Simulation summary

orthorhombic NbZr<sub>3</sub>N<sub>4</sub> in Cmmm, neutral vacant N site (next to 1 Nb and 5 Zr), pure-element reservoirs, 32-atom supercell
functional: SevenNet-l3i5 (machine-learned potential)
formation energy: 3.00 eV

trigonal AlGa<sub>3</sub>As<sub>3</sub>Sb in P3m1, Si replacing Ga (site 3 of 3), sublattice concentration 1/12
functional: PBE
remark: doubtful
ΔE<sub>sub</sub>: 1.22 eV

tetragonal HfZrN<sub>2</sub> in P4/mmm
functional: PW91
electronic density of states near the Fermi level (within about 0.2 eV): 0.301 states/eV per atom
mean Fermi velocity ⟨v<sub>F</sub>⟩: 10.44 10⁵ m/s

hexagonal lithium cobalt oxide (LiCoO2) in P63mc, (11-20) slab, 5.7 Å thick film
functional: PET-OMAD-S (machine-learned potential)
surface energy per unit area: 2.13 J/m2

tetragonal Ge<sub>5</sub>C in I-4m2
functional: MACE-MPA-0 (machine-learned potential)
average volume per atom: 18.8 Å³ per atom

B2 OsTi(110), t<sub>film</sub> = 13.0 Å
functional: PBEsol
electronic density of states near the Fermi level (within about 0.2 eV): 0.604 states/eV per atom

γ-TeO<sub>2</sub>(010), t<sub>film</sub> = 10.2 Å
functional: PBE
nearest-neighbor distance averaged over all atoms: 1.887 angstrom
film thickness measured between the outermost atomic centers: 9.491 angstrom
minimum nearest-neighbour distance: 1.809 angstrom

orthorhombic TaTiS<sub>2</sub>(100) in Imm2, t<sub>film</sub> = 8.2 Å
functional: PBE
surface energy per unit area: 1.50 J/m2

tetragonal NbTiC<sub>2</sub>(110) in P4/mmm, t<sub>film</sub> = 8.8 Å
functional: PBEsol
electronic density of states near the Fermi level (within about 0.2 eV): 0.231 states/eV per atom

tetragonal Ti<sub>3</sub>YBa<sub>2</sub>O<sub>8</sub> in P4/mmm
functional: PBEsol
electronic density of states near the Fermi level (within about 0.4 eV): 0.309 states/eV per atom

trigonal Y<sub>3</sub>C<sub>2</sub>I in P-3m1, neutral vacant C site, periodic cell with 24 atoms
functional: r2SCAN
remark: doubtful
net spin magnetization integrated over the cell: 0.436 μ_B
max. atomic spin moment m<sub>s</sub>: 0.040 μ_B

CuPt-ordered AlInP<sub>2</sub>(11-20), t<sub>film</sub> = 10.0 Å
functional: HSE03
E<sub>vac</sub> − E<sub>VBM</sub>: 5.77 eV